Relaxed structures from a DFT study of SiH2Cl2 adsorbed on Si-terminated C54-TiSi2(111) precovered with 4.4 CH3CH(CH3)O per nm²

They can include metastable forms and reference structures, such as a clean host or a free molecule. Learned potentials proposed many of the starting structures, and made any amorphous part.

A slab (C18Cl2H44O6Si49Ti24), relaxed in rev-vdW-DF2 with the first 30 atoms held:
143
Lattice="11.8869 0 0 -3.2621 11.4608 0 0 0 25" pbc="T T F"
Si 0.07 2.651 6
Si 6.014 2.651 6
Si 2.945 6.471 6
Si 8.889 6.471 6
Si -0.123 10.292 6
Si 5.82 10.292 6
Si 3.042 1.896 6.934
Si 8.986 1.896 6.934
Si -0.026 5.716 6.934
Si 5.917 5.716 6.934
Si 2.849 9.536 6.934
Si 8.792 9.536 6.934
Ti 5.072 0.384 7.256
Ti 11.016 0.384 7.256
Ti 2.004 4.204 7.256
Ti 7.947 4.204 7.256
Ti -1.065 8.024 7.256
Ti 4.879 8.024 7.256
Ti -0.968 3.448 8.19
Ti 4.975 3.448 8.19
Ti 1.907 7.269 8.19
Ti 7.85 7.269 8.19
Ti -1.162 11.089 8.19
Ti 4.782 11.089 8.19
Si 1.062 1.936 8.512
Si 7.005 1.936 8.512
Si 3.937 5.757 8.512
Si 9.88 5.757 8.512
Si 0.868 9.577 8.512
Si 6.812 9.577 8.512
Si 9.919 1.182 9.437
Si 0.93 5.027 9.45
Si 6.845 5.017 9.449
Si -2.114 8.857 9.441
Si 3.989 1.199 9.455
Si 3.83 8.85 9.464
Si 8.864 3.442 9.699
Si 2.927 3.453 9.728
Si -0.144 7.269 9.695
Si 5.799 7.282 9.721
Si 2.731 11.08 9.749
Si 8.665 11.084 9.733
Si -0.062 2.72 10.529
Si 8.752 6.491 10.509
Si 5.868 2.699 10.557
Si 2.833 6.479 10.553
Si -0.199 10.353 10.695
Si 5.732 10.353 10.691
Ti 1.947 1.203 11.081
Ti 7.901 1.21 11.081
Ti -1.093 5 11.065
Ti 4.855 4.982 11.124
Ti 1.817 8.775 11.083
Ti 7.77 8.799 11.083
Ti 7.822 4.214 11.867
Ti -1.151 8.061 11.861
Ti 4.827 8.087 11.939
Ti 4.95 0.343 11.981
Ti 10.876 0.343 11.99
Ti 1.916 4.224 11.956
Si 3.986 2.696 12.213
Si 9.852 2.753 12.17
Si 0.794 6.518 12.188
Si 6.741 6.504 12.16
Si -2.191 10.334 12.191
Si 3.784 10.368 12.192
Si 9.087 6.407 12.847
Si 0.295 2.385 12.861
Si 3.126 6.481 12.922
Si 6.311 2.422 13.068
Si 6.45 9.429 13.481
Si -0.01 9.413 13.6
O 6.664 11.148 13.724
O 0.823 10.917 13.781
O 1.148 3.495 13.889
H 9.304 1.465 14.495
H -1.189 4.878 14.495
H 2.037 1.249 14.586
H 4.386 1.271 14.671
O 6.44 2.261 14.752
H 7.133 6.068 14.822
C 9.591 0.485 14.918
H 1.211 5.247 14.925
H 4.329 11.148 14.949
C 3.939 0.322 14.994
H 8.519 3.933 15.011
O 7.049 9.036 14.984
C 0.799 4.24 15.108
H 6.062 4.254 15.142
H 5.584 6.859 15.128
H -0.228 1.036 15.225
O 0.034 8.941 15.193
C 2.477 0.544 15.301
H 10.759 3.296 15.323
C -0.7 4.308 15.3
H -1.359 11.073 15.262
H -1.467 7.524 15.384
C 6.524 3.389 15.648
C 6.577 6.666 15.552
C 5.143 11.366 15.656
C 10.817 0.623 15.798
H 8.399 7.747 15.786
H 2.119 8.363 15.764
H 4.56 8.557 15.77
H 2.527 11.079 15.847
C 7.986 3.685 15.941
C 7.318 7.951 15.879
C -0.824 8.153 16.033
H 2.558 3.454 16.108
H 5.423 10.458 16.201
H 7.849 11.103 16.191
C 1.491 11.259 16.156
H 2.375 0.954 16.316
C 1.486 3.6 16.3
H -0.929 4.786 16.262
H -2.39 9.653 16.279
H 8.026 0.645 16.375
H 8.465 2.803 16.393
H 0.688 6.618 16.375
H 1.03 2.63 16.543
H 6.45 6.071 16.466
Si 3.36 8.163 16.523
H 10.602 1.295 16.643
H 8.097 4.526 16.642
H 1.071 10.346 16.581
H 4.689 2.875 16.694
H 4.776 0.57 16.938
C 5.742 3.095 16.918
C 0.008 7.262 16.943
C -1.671 9.088 16.885
Cl 3.523 6.176 17.069
H 1.379 4.255 17.176
C 7.027 8.413 17.307
H -1.02 9.796 17.419
H 6.178 2.237 17.454
H -0.662 6.624 17.54
H 5.951 8.512 17.492
H 7.499 9.379 17.527
H 5.772 3.968 17.587
H 0.598 7.871 17.645
H -2.227 8.508 17.634
H 7.416 7.668 18.019
Cl 3.302 9.251 18.29

A slab (C18H42O6Si48Ti24), relaxed in rev-vdW-DF2 with the first 30 atoms held:
138
Lattice="11.8869 0 0 -3.2621 11.4608 0 0 0 27.5" pbc="T T F"
Si 0.07 2.651 6
Si 6.014 2.651 6
Si 2.945 6.471 6
Si 8.889 6.471 6
Si -0.123 10.292 6
Si 5.82 10.292 6
Si 3.042 1.896 6.934
Si 8.986 1.896 6.934
Si -0.026 5.716 6.934
Si 5.917 5.716 6.934
Si 2.849 9.536 6.934
Si 8.792 9.536 6.934
Ti 5.072 0.384 7.256
Ti 11.016 0.384 7.256
Ti 2.004 4.204 7.256
Ti 7.947 4.204 7.256
Ti -1.065 8.024 7.256
Ti 4.879 8.024 7.256
Ti -0.968 3.448 8.19
Ti 4.975 3.448 8.19
Ti 1.907 7.269 8.19
Ti 7.85 7.269 8.19
Ti -1.162 11.089 8.19
Ti 4.782 11.089 8.19
Si 1.062 1.936 8.512
Si 7.005 1.936 8.512
Si 3.937 5.757 8.512
Si 9.88 5.757 8.512
Si 0.868 9.577 8.512
Si 6.812 9.577 8.512
Si 3.985 1.19 9.438
Si 9.928 1.19 9.439
Si 0.912 5.019 9.448
Si 6.856 5.019 9.448
Si -2.126 8.854 9.442
Si 3.818 8.853 9.442
Si 2.919 3.447 9.718
Si 8.863 3.447 9.718
Si -0.147 7.276 9.693
Si 5.796 7.276 9.693
Si 2.72 11.089 9.735
Si 8.663 11.088 9.735
Si 2.803 6.476 10.527
Si 8.747 6.476 10.526
Si -0.055 2.725 10.556
Si 5.889 2.725 10.556
Si -0.199 10.345 10.699
Si 5.745 10.345 10.7
Ti 1.967 1.196 11.061
Ti 7.91 1.196 11.062
Ti -1.113 5 11.081
Ti 4.831 5 11.081
Ti 1.811 8.778 11.08
Ti 7.755 8.778 11.079
Ti 1.917 4.22 11.939
Ti 7.861 4.22 11.938
Ti -1.15 8.06 11.863
Ti 4.794 8.059 11.864
Ti 4.944 0.33 11.989
Ti 10.888 0.329 11.988
Si 3.965 2.722 12.175
Si 9.91 2.721 12.176
Si 0.784 6.505 12.182
Si 6.728 6.505 12.182
Si -2.185 10.331 12.175
Si 3.758 10.331 12.176
Si 0.386 2.291 12.874
Si 6.328 2.295 12.875
Si 3.129 6.468 12.877
Si 9.072 6.47 12.875
Si 0.026 9.451 13.565
Si 5.964 9.451 13.568
O 0.77 10.987 13.796
O 6.716 10.984 13.797
O 1.181 3.451 13.888
O 7.126 3.453 13.89
H 4.383 1.31 14.681
H 10.345 1.304 14.682
H 0.452 5.199 14.697
H 6.382 5.2 14.689
H 1.971 0.857 14.916
H 7.927 0.873 14.909
C 4.061 0.324 15.046
C 10.012 0.321 15.047
H -0.644 7.034 15.006
H 5.305 7.033 15.02
C 0.806 4.22 15.071
C 6.745 4.226 15.068
H 4.748 3.402 15.206
H 10.688 3.412 15.202
O 0.07 8.976 15.166
O 6.004 8.982 15.17
H 2.841 4.913 15.311
H 8.775 4.937 15.306
H 3.333 8.526 15.283
H 9.284 8.539 15.287
H 2.793 11.084 15.456
H 8.735 11.06 15.465
C 2.684 0.469 15.659
C 8.635 0.483 15.656
C -0.308 3.532 15.835
C 5.638 3.532 15.837
C -0.595 7.848 15.757
C 5.345 7.853 15.765
C 2.067 4.394 15.897
C 8.004 4.416 15.894
C 1.848 11.235 15.993
C 7.79 11.225 15.999
H -0.945 10.978 16.06
H 4.997 10.997 16.061
H 0.021 2.544 16.192
H 5.976 2.549 16.199
H 2.456 3.411 16.199
H 8.399 3.438 16.206
C -2.013 8.22 16.159
C 3.923 8.219 16.16
H 1.529 10.279 16.425
H 7.46 10.277 16.438
H 2.743 1.191 16.49
H 8.698 1.209 16.482
H 1.259 7.164 16.638
H 3.43 7.345 16.614
H 9.377 7.345 16.606
H -0.589 4.139 16.71
H 5.353 4.142 16.708
H 7.2 7.194 16.66
H 5.284 0.494 16.808
H 11.234 0.489 16.809
H 1.857 4.981 16.802
H 7.787 5.009 16.794
H -2.006 9.03 16.906
H 3.923 9.036 16.899
C 0.236 7.407 16.951
C 6.174 7.427 16.966
H -0.212 6.523 17.428
H 5.733 6.54 17.445
H 0.285 8.215 17.699
H 6.21 8.239 17.711
